{"compound": "Ta2AlC MAX phase", "space_group": "P6_3/mmc", "method": "rev-vdW-DF2", "remark": "the same as without the splitting, since it is a metal in rev-vdW-DF2", "ω_max(Γ) with LO-TO splitting [cm^-1]": 666}
{"compound": "chalcopyrite ZnGeP2", "space_group": "I-42d", "method": "HSE06", "ω_max(Γ) with LO-TO splitting [cm^-1]": 411}